Q: What does r2SCAN+rVV10 give for one Sc atom on free-standing monolayer 1T-HfS2 with one S vacancy in the upper face (where it lands from above)?
A: The atoms-in-molecules (AIM) charge on Sc is 1.20 e, the shortest scandium–sulfur distance is 2.45 Å and the shortest scandium–hafnium distance is 3.12 Å.

Q: What does r2SCAN with semicore states give for an O atom (bonded to 3 In and 1 Zn at 2.13 to 2.28 Å) in amorphous In-Zn oxide (In:Zn = 1:3) (defect-free, quenched sample 5) (remark: such values missed their lab check; a learned potential made the glass)?
A: The oxygen-17 quadrupolar coupling C_Q is -2.80 MHz.

Task: estimate the rev-vdW-DF2 on r2SCAN+rVV10 geometries result for one Xe atom in TiSi2O6 in non-crystalline form (at one cell's lowest site, centred 3.15 Å from the nearest atom of the undisturbed glass, closest contact Xe to O 3.36 Å) (remark: not checked against measurements; a learned potential made the glass; bonds of the glass change).
Answer: solution energy (relative to the free gas, negative if bound) -0.14 eV

Task: estimate the r²SCAN result for an O atom (bonded to 2 In and 1 Ga; 2.77 Å from the defect) at an O vacancy holding two H (charge 0; as two H on metals; the missing O was bonded to 2 In and 2 Ga; nearest metals Ga at 2.2 Å, Ga at 2.2 Å, In at 2.3 Å, In at 2.8 Å and In at 3.4 Å) in In-Ga-O in the amorphous phase (In:Ga at. ratio 1:1) (remark: such values missed their lab check; a learned potential made the glass; the sign means little, as η is near 1).
Answer: oxygen-17 quadrupolar coupling C_Q -4.27 MHz and quadrupolar asymmetry parameter η_Q 0.98

Task: estimate the optB86b-vdW on r2SCAN geometries result for Os on the Mo site in molybdenum silicide Mo3Si (Pm-3n, cubic) (rich limits set by the pure elements or spontaneous vacancies, ignoring other compounds) (remark: not checked against measurements).
Answer: solution energy of Os under Mo-rich conditions, relative to bulk Os 0.90 eV and solution energy of Os under Si-rich conditions, relative to bulk Os 0.49 eV

Task: estimate the rev-vdW-DF2 result for an ordered monolayer of the carboxylic acid C5H10O2 (R-COOH → RCOO* + ½ H2, R = butyl) on pristine Pt(111) (5 molecules per nm², 1 per cell) (remark: not checked against measurements).
Answer: energy of reaction per attached molecule starting from the unfunctionalised substrate and the gas (negative if downhill) -0.52 eV, reaction energy per unit area relative to the uncoated surface and gas-phase molecules (negative = favorable) -2.6 eV/nm² and work function of the bare surface 5.99 eV

Task: estimate the HSE06 on r2SCAN geometries result for an O atom (bonded to 2 Ga and 1 Zn; 2.58 Å from the defect) at an O vacancy with one H 2.6 Å away (charge -1; as H on metal; the missing O was bonded to 3 Ga; the metals nearest to the vacant site are Ga at 1.4 Å, Ga at 1.6 Å, Ga at 2.2 Å, Ga at 3.4 Å and Zn at 3.4 Å) in amorphous Ga-Zn oxide (Ga:Zn = 2:1) (remark: such values missed their lab check; a learned potential made the glass; metals trap two of the electrons).
Answer: oxygen-17 quadrupolar coupling C_Q 6.03 MHz

Task: estimate the r²SCAN result for an O atom (bonded to 1 In, 2 Ga and 1 Zn; 2.84 Å from the defect) at interstitial H (charge +1; as a hydroxyl; nearest metals Zn at 2.3 Å, Zn at 2.4 Å, Ga at 2.4 Å, Ga at 2.5 Å and In at 3.0 Å) in amorphous In-Ga-Zn oxide (In:Ga:Zn = 2:3:1) (remark: not checked against measurements; a learned potential made the glass; without the cell's charged background, about 0.2 eV higher per unit of positive charge; with the core hole its sign may differ).
Answer: initial-state O 1s core-level binding energy shift relative to the O average in the defect-free film 0.67 eV and initial-state O 1s core-level binding energy shift relative to the same atom in the defect-free structure 0.10 eV

Task: estimate the r2SCAN-D4/SMD//B3LYP-D4 result for the wet-etch step in which aqueous F⁻ breaks the Si-O bond of the SiO2 cluster model SiF3-OSi(OH)3 (4 further explicit waters, etchant at 1 mol/L, associative path) (remark: this method missed its lab check; the change with temperature is unreliable).
Answer: log10(k_Eyring/s⁻¹) per bond at 80 °C with 1 mol/L etchant 7.3

Q: What does r2SCAN with HSE06 band edges give for a Mo interstitial defect in luzonite Ga0.75Al0.25As (P-43m, cubic) (an ordered alloy, with the pure elements as reservoirs) (remark: a lower state may be missing; not checked against measurements)?
A: The E_form (E_F at midgap) is 3.48 eV and the favored charge state for the Fermi level at the gap center is 0.00 e.

Q: What does PBE0-D3(BJ)/SMD//B3LYP-D4 give for the oxidation of the Si–H bond in the silicon cluster model SiH(SiH3)F–H by peracetic acid in water (3 further explicit waters, etchant at 1 mol/L, multistep oxidation) (remark: this method missed its lab check)?
A: The activation free energy at 25 °C (largest rise from the reactants or any earlier minimum) is 69.5 kJ mol⁻¹ and the log10(k_Eyring/s⁻¹) per bond at 25 °C with 1 mol/L etchant is 0.6.

Task: estimate the r2SCAN with HSE06 band edges result for Ta on the Ti site in rhombohedral BaTiO3 (with the pure elements as reservoirs) (remark: not checked against measurements).
Answer: E_form (E_F at midgap) -0.78 eV and favored charge state for the Fermi level at the gap center 1 e

Task: estimate the r2SCAN ΔSCF on HSE06 geometries result for a C atom (bonded to 1 H at 1.09 Å and 3 Si at 1.86 to 1.87 Å; bonded to the added H; 0.7 Å into the 4H-SiC from the interface) at a Si vacancy with added 2 H (charge 0; 2.1 Å into the 4H-SiC from the interface) in a stack of SiO2 on 4H-SiC(11-20) (remark: atoms' shifts narrowly missed their lab check; one small model of the interface).
Answer: C 1s BE shift vs. the same atom without the defect 0.11 eV

Q: What does r²SCAN give for an O atom (bonded to 1 In and 2 Ga; 3.93 Å from the defect) at an O vacancy (charge 0; the missing O was bonded to 1 In, 1 Ga and 1 Zn; nearest metals Ga at 1.5 Å, In at 1.8 Å, Zn at 2.5 Å, Ga at 3.3 Å and Ga at 3.5 Å) in non-crystalline In–Ga–Zn oxide with [In]:[Ga]:[Zn] = 1:4:1 (remark: such values missed their lab check; a learned potential made the glass)?
A: The oxygen-17 quadrupolar coupling C_Q is 3.90 MHz and the quadrupolar asymmetry parameter η_Q is 0.35.

Task: estimate the HSE06-D3(BJ)//r2SCAN+rVV10 result for the reaction O-Zr(NEtMe)3* + OH → O-Zr(NEtMe)2(NMeCHMe)* + H2O (hydrogen abstraction by a radical; following O-H* + Zr(NEtMe)4 → O-Zr(NEtMe)3* + HNEtMe; the grafted Zr is bonded to one O and one OH of the surface) on α-cristobalite SiO2(101) with a single-silanol density of 4.9 nm⁻² (1.63 nm² cell).
Answer: computed thin-slab E_g including surface states prior to reaction 4.36 eV, highest occupied orbital energy E_HOMO of the unreacted slab (vacuum level at zero) -5.38 eV, pre-reaction slab LUMO (vs. vacuum) -1.03 eV, computed E_gap (thin slab, incl. surface states, after reaction, any gas product removed) 1.98 eV, highest occupied level of the slab relative to the vacuum level after the reaction and removal of any gaseous product -2.98 eV and vacuum-aligned lowest empty level of the slab after reaction and purge of any gaseous product -1.00 eV

Task: estimate the PBEsol result for a lone W adatom on 3% biaxially compressed Au(111) (remark: not checked against measurements; the adatom is metastable, as it's lower once it enters or rearranges the surface).
Answer: ΔE_hop, easy direction 0.093 eV and energy barrier for the exchange mechanism with a surface atom 0.320 eV

Task: estimate the rev-vdW-DF2 result for SiH2I2* → SiHI2* + H* on CoSi(100) (Co/Si-terminated) with 2.6 nm⁻² of preadsorbed acetylacetonate (1.56 nm² cell, acac: acetylacetonate) (remark: not checked against measurements; it may split as it lands).
Answer: ΔE_rxn (species adsorbed separately) -0.16 eV

Task: estimate the optB88-vdW//rev-vdW-DF2 result for NH2NH adsorbed on Ru(0001) precovered with 1.3 dmpd per nm² (1.59 nm² cell, dmpd: 2,4-dimethylpentadienyl) (remark: the same calculation in rev-vdW-DF2 missed its lab check on clean surfaces).
Answer: reaction energy of formation from gaseous NH3 and gaseous H2 0.38 eV

Task: estimate the harmonic transition-state theory on r2SCAN+rVV10//rev-vdW-DF2 result for the reaction SiH4* + F* → SiH3* + HF* on Si-terminated MnP-type RhSi(011) (axes b < a < c) precovered with 10.1 F per nm² (1.58 nm² cell) (remark: the same calculation in rev-vdW-DF2 missed its lab check on clean surfaces' barriers; the surface itself rearranges; the layer rearranges into a lower form than its reference; an adsorbed state may be short-lived; it may split as it lands; the layer has a lower arrangement that the search missed; the barrier may be too high, as the path starts above the reactants' lowest state; may include a further rebuilding of the surface).
Answer: log10 of the forward rate constant in site⁻¹ s⁻¹ at 200 °C and unit coverages -12.2, log10 of the forward rate constant in site⁻¹ s⁻¹ at 300 °C and unit coverages -7.9 and log10 of the forward rate constant in site⁻¹ s⁻¹ at 400 °C and unit coverages -4.8

Q: What does PBEsol on r2SCAN geometries give for Fe on the Ti site in titanium nitride Ti2N (P42/mnm, tetragonal) (rich limits set by the pure elements or spontaneous vacancies, ignoring other compounds) (remark: not checked against measurements)?
A: The solution energy of Fe under Ti-rich conditions, relative to bulk Fe is 2.16 eV and the solution energy of Fe under N-rich conditions, relative to bulk Fe is -0.05 eV.

Task: estimate the DD-r2SCAN result for N on the O site complexed with Sr on the Hf site in hafnium oxide HfO2 (Pca21, orthorhombic) (in its lowest form at each charge) (remark: not checked against measurements).
Answer: lowest principal value of the elastic dipole tensor for q = +1, E_F = E_VBM (positive = expansive) 18.4 eV, elastic dipole P_mid (intermediate eigenvalue, positive for outward expansion of the crystal), charge +1, E_F = VBM 26.1 eV and maximum eigenvalue of the elastic dipole tensor P_ij for q = +1 and E_F = E_VBM (positive = expansive) 35.8 eV

Q: What does HSE06 give for a Mg interstitial defect in BiSbTe3 (P2/m, monoclinic) (an ordered alloy, with the pure elements as reservoirs) (remark: an unsure finite-size correction; a lower state may be missing; not checked against measurements)?
A: The E_form (E_F at midgap) is -0.93 eV, the favored charge state for the Fermi level at the gap center is 2 e and the ΔE_f(q = +2) with the Fermi energy at the VBM is -1.56 eV.

Q: What does r2SCAN on HSE06 geometries give for Li on Al's site in wurtzite AlN (P63mc) (charge -1, spin 1/2, about C3v symmetry, nucleus: Al with 4 N at 1.82 to 1.92 Å, 3.77 Å from the atom with the most spin, mean of 6 alike) (remark: the isotropic part lacks core polarization)?
A: The ²⁷Al Fermi contact coupling A_iso is -2.24 MHz and the axial part b of the aluminum-27 hyperfine interaction (A∥ = A_iso + 2b) is 0.30 MHz.

Task: estimate the r2SCAN+rVV10 result for the reaction Si-H + CH3OH → Si-OCH3 + H2 of one molecule with one Si-H bond in hydrogenated amorphous silicon (a-Si:H) containing 10% hydrogen (H12Si108 supercell) (at one 1.5 Å bond picked for a low transition state, with the attacked Si bonded to H at 1.50, Si at 2.32, Si at 2.36 and Si at 2.37 Å, and the leaving H to 1 Si) (remark: not checked against measurements; a learned potential made the glass; other bonds change too; some cells of the glass have a lower form).
Answer: pre-reaction complex (PRC) formation energy from the free gas molecule and the empty glass host -0.30 eV